Q: What does r2SCAN+rVV10 give for orthorhombic Pb3O2(SO3) (space group #36)?
A: The energy of formation is -1.38 eV per atom.

Q: What does DFT-r2SCAN give for tetragonal Sc5Pd4Ga (space group #123)?
A: The mean Bader basin volume (Sc) is 11.1 Å³, the mean Bader basin volume (Pd) is 25.1 Å³ and the mean Bader basin volume (Ga) is 24.7 Å³.